Computed values

With RPBE on rescaled r²SCAN geometries, we obtain for a free-standing [100] nanowire (d = 0.59 nm) of zirconium disilicide (Cmcm) (periodic Zr2Si4 cell of 6 atoms, current parallel to the wire, at 300 K) (remark: not checked against measurements) a ballistic-limit conductance (chemical potential shift Δμ = -0.2 eV) of 4.89 G₀, a ballistic-limit conductance (chemical potential shift Δμ = -0.1 eV) of 4.12 G₀, a ballistic-limit conductance (chemical potential shift Δμ = +0.1 eV) of 2.67 G₀ and a ballistic-limit conductance (chemical potential shift Δμ = +0.2 eV) of 2.13 G₀.